DFT results

## Sr$_{2}$Rh$_{5}$Ga$_{4}$ [Fmmm, no. 69]
r²SCAN results
unscreened plasma energy of free electrons: 2.99 eV
least unscreened plasma energy over polarisations: 2.17 eV
lowest plasmon: 12.00 eV
plasmonic quality −ε1/ε2 at 633 nm: 0.24
sunlight absorbed by an opaque piece: 41 %
daylight through a 10 nm film: 36 %

## CrNi$_{4}$Rh [P$\bar{1}$, no. 2]
r²SCAN results
formation energy: 0.05 eV per atom

## V$_{5}$Al$_{2}$ [C2/m, no. 12]
r²SCAN results
field gradient Vzz (Al): -1.47 ×10²¹ V/m²
field gradient's asymmetry (Al): 0.62
quadrupole coupling size (Al): 5.22 MHz
highest NQR line (Al): 1.47 MHz

## Yb$_{3}$Re$_{2}$O$_{10}$ [C2/m, no. 12]
r²SCAN results
electrons per atom (filled shells, Yb 5d): 0.9
band centre from the Fermi level (filled shells, Yb 5d): -5.11 eV
electrons per atom (filled shells, Yb 4f): 13.3
band centre from the Fermi level (filled shells, Yb 4f): -1.46 eV
electrons per atom (filled shells, Re 5d): 4.1
band centre from the Fermi level (filled shells, Re 5d): -6.45 eV

## MoNiRh2 [Pmmn]
r²SCAN results
unscreened plasma energy of free electrons: 3.72 eV
least unscreened plasma energy over polarisations: 2.98 eV
lowest plasmon: 9.81 eV
sunlight absorbed by an opaque piece: 33 %
daylight through a 10 nm film: 7 %
width of hyperbolic range: 0.00 eV

## Na$_{3}$Y$_{2}$ScTe$_{6}$ [C2/m, no. 12]
r2SCAN+rVV10 results
theoretical least direct gap with spin-orbit coupling: 1.64 eV

## Ba$_{2}$Ca$_{2}$BiSbN [I4mm, no. 107]
r2SCAN+rVV10 results
mean Bader charge (Ba): 1.27 e
mean Bader charge (Ca): 1.39 e
mean Bader charge (Bi): -1.69 e
mean Bader charge (Sb): -1.81 e
mean Bader charge (N): -1.82 e

## PuOsB$_{4}$ [Pbam, no. 55]
r²SCAN results
elastic constant (C11): 517 GPa
elastic constant (C12): 105 GPa
elastic constant (C13): 128 GPa
elastic constant (C22): 522 GPa
elastic constant (C23): 123 GPa
elastic constant (C33): 441 GPa

## Fr$_{5}$I$_{4}$Cl [Immm, no. 71]
r2SCAN+rVV10 results
electrons per atom (filled shells, I 5p): 5.7
band centre from the valence band top (filled shells, I 5p): -0.35 eV
electrons per atom (filled shells, Cl 3p): 5.8
band centre from the valence band top (filled shells, Cl 3p): -1.03 eV

## Pd$_{7}$GaGe$_{2}$ [I4/mmm, no. 139]
r²SCAN results
field gradient Vzz (Ga): -1.09 ×10²¹ V/m²
field gradient's asymmetry (Ga): 0.00
quadrupole coupling size (Ga): 4.50 MHz
highest NQR line (Ga): 2.25 MHz
field gradient Vzz (Ge): -0.90 ×10²¹ V/m²
field gradient's asymmetry (Ge): 0.00

## IrInSn$_{2}$ [Cmcm, no. 63], Mössbauer signal from 193Ir nuclei
r²SCAN results
isomer shift against Ir metal (Ir): -0.67 mm/s

## Ag$_{4}$TiSe$_{4}$ [I$\bar{4}$2m, no. 121]
r2SCAN+rVV10 results
electron mass (in the ab plane): 1.3 m_e
electron mass (along c): 4.2 m_e

## Cu2InBS4 [I-4]
HSE results
theoretical least direct gap: 2.44 eV
theoretical band gap with spin-orbit coupling: 2.42 eV

## Cs3AgSn2Cl9 [P-3m1]
r2SCAN+rVV10 results
electrons per atom (filled shells, Sn 5p): 1.5
electrons per atom (filled shells, Cl 3p): 5.6
band centre from the Fermi level (filled shells, Cl 3p): -3.63 eV

## Na$_{3}$HoTm$_{2}$S$_{6}$ [C2/m, no. 12]
r²SCAN results
distance to the next valence band: 0.00 eV

## EuAu2GaAl [P4/nmm]
r²SCAN results
quadrupole coupling size (Ga): 2.66 MHz
highest NQR line (Ga): 1.33 MHz
field gradient Vzz (Al): -0.59 ×10²¹ V/m²
field gradient's asymmetry (Al): 0.01
quadrupole coupling size (Al): 2.08 MHz
highest NQR line (Al): 0.624 MHz